Calculated properties

Task: estimate the HSE06 with spin–orbit coupling result for free carriers (electrons) in orthorhombic BaAg2SnSe4 (barium silver tin selenide) (space group I222).
Answer: S (300 K, doping 1e+18 cm⁻³) -327 μV/K, S (300 K, doping 1e+19 cm⁻³) -148 μV/K and S (300 K, doping 1e+20 cm⁻³) -48 μV/K

Task: estimate the r2SCAN with spin–orbit coupling result for valence-band holes in orthorhombic HfTe5 (hafnium telluride) (space group Cmcm) (remark: The undoped crystal's own electrons and holes change the coefficient by 10 μV/K or more up to 10¹⁹ per cm³ at 300 K, up to 10²⁰ at 600 K and up to 10²⁰ at 900 K, and the second set's often at heavier doping and lower temperature too. Those values, of which some even have their sign reversed, hang on the gap, and on giving electrons and holes the same relaxation time. r2SCAN can close a real gap. HSE06 gives these bands a gap of 0.06 eV).
Answer: S (300 K, doping 1e+18 cm⁻³) -54 μV/K, S (300 K, doping 1e+19 cm⁻³) 71 μV/K and S (300 K, doping 1e+20 cm⁻³) 60 μV/K